- sodium thallium bromide Na2Tl3Br5, (100) surface slab, ~13 Å thick, indexed on the ordered crystal's axes, outermost Tl replaced by Ag: HSE theoretical band gap E_g 3.65 eV
- hafnium sulfide Hf4S in P2/c: rMS-RPBEl (remark: doubtful: it includes the strain energy of another functional's geometry) E_form -0.52 eV atom⁻¹